Computed values

bare NiSi(010), in the setting Pnma, whose b is the shortest axis, surface Ni atom (bonded to 4 Si, and to I of the adsorbate; 0.1 Å above the adsorbate-free surface's top heavy atom; one of 2 alike) beside intact adsorbed SiI4, coverage 0.89 per nm²; r2SCAN on r2SCAN+rVV10 geometries (remark: the thin slab distorts; the surface is metastable, as it has a lower form; partly dissociated, with a bond stretched by over 18%; at best metastable, as a reacted form is lower); Bader charge of Ni (ground state) -0.45 e; Bader charge of Ni (with the core hole, counting its charge) -0.06 e; range of the initial-state Ni 2p3/2 shifts over the like atoms (highest less lowest) 0.07 eV
monoclinic HfO2 (space group P21/c), Os_Hf, charge -3, spin 1/2, about C1 symmetry, nucleus: Os with 4 O at 1.97 to 2.09 Å and 1 Hf at 2.62 Å, part of the defect and with the most spin; hybrid DFT (HSE06) (remark: this charge is never the stable one); net spin on the atom (in its Voronoi cell) 0.894 electrons; net s spin on the atom (in its PAW sphere) 0.055 electrons; net p spin on the atom (in its PAW sphere) 0.005 electrons; net d spin on the atom (in its PAW sphere) 0.857 electrons; net f spin on the atom (in its PAW sphere) -0.004 electrons
amorphous Al2O3 on amorphous InGa3Zn2O8, O atom (bonded to 1 H at 0.99 Å, 1 Al at 1.79 Å and 1 Ga at 2.04 Å; bonded to the added H; 0.8 Å into the amorphous InGa3Zn2O8 from the interface) at interstitial H (charge +1; 1.6 Å into the amorphous InGa3Zn2O8 from the interface) in a stack; PBEsol ΔSCF on HSE06 geometries (remark: atoms' shifts narrowly missed their lab check; one small model of the interface); core-level O 1s binding-energy shift (relative to the same atom without the defect) 1.75 eV; initial-state part of the O 1s shift (relative to the same atom without the defect) 1.08 eV; final-state (screening) part of the O 1s shift (relative to the same atom without the defect) 0.67 eV
SiH2Cl2* → SiH2Cl* + Cl* on the Si-terminated MnP-type RhSi(011) surface (b < a < c setting) with 12.6 Si nm⁻² preadsorbed, 1.58 nm² surface supercell; optB88-vdW//rev-vdW-DF2 (remark: the same calculation in rev-vdW-DF2 missed its lab check on clean surfaces' barriers; the surface itself rearranges; the search may have missed a lower arrangement of the layer); reverse activation barrier from the separately adsorbed products 1.39 eV